Computed values

formula; symmetry; system; theory; remark; result
the aqueous cleavage of the Si-F bond of Si(OH)2F-F by water (helped by HF); -; 3 further explicit waters, etchant at 1 mol/L, associative path; r2SCAN-D4/SMD//B3LYP-D4; this method missed its lab check; "ΔG(separated reactants → reactant complex) at 25 °C 7.4 kJ/mol; relative Gibbs energy of TS1 (Si-O bond forming and H transfer, 25 °C, separated reactants taken as zero) 30.1 kJ/mol; Gibbs free energy of the intermediate (adduct) relative to the separated reactants at 25 °C 20.2 kJ/mol; G(TS2) − ΣG(isolated reactants) for Si–F bond breaking with 4 H transfers at 25 °C 47.5 kJ/mol; Gibbs free energy of the product complex relative to the separated reactants at 25 °C 24.8 kJ/mol"
tetragonal Al3Ru2; No. 139; oxygen atoms inserted at random interstitial positions, mean over directions with stationary atoms, 12.0 defects for every 100 sites of the host lattice; PBEsol + Kubo-Greenwood; "not checked against measurements; a cell changed shape, which a film might not allow"; "electrical resistivity in the T → 0 limit 67.5 μΩ-cm; specific residual resistivity of the defects ρ_0/c 5.6 μΩ cm per % of sites"
amorphous Si2N2O (1.7 NH2/nm², 3.4 OH/nm², 3.4 NH/nm²); -; MoF6 adsorbed, cell footprint 1.18 nm²; transition-state theory on HSE06-D3(BJ)//r2SCAN+rVV10; "not checked against measurements; includes a surface proton's move; one patch of a glass that a learned potential made; the slab has a lower form"; "Arrhenius E_des for intact molecular desorption at 250 °C 1.11 eV; log10 of the molecular desorption rate constant in s⁻¹ at 150 °C 5.3; log10 of the molecular desorption rate constant in s⁻¹ at 250 °C 7.8; log10 of the molecular desorption rate constant in s⁻¹ at 350 °C 9.6; log10 of the molecular desorption rate constant in s⁻¹ at 450 °C 10.8"
[Ge(C2O4)2(H2O)2] dissolved in water; -; "octahedral, singlet, ligand bound by 4 carboxyl O; ligand, in any protonation state: oxalate"; ωB97M-V/SMD//B3LYP-D4 with no outer waters; -; "Ge partial atomic charge (IAO) 1.76 e; mean intrinsic atomic orbital charge per oxalate ligand -1.18 e; average intrinsic atomic orbital (IAO) charge per coordinated water molecule 0.30 e; most positive IAO partial charge among the hydrogen atoms 0.468 e"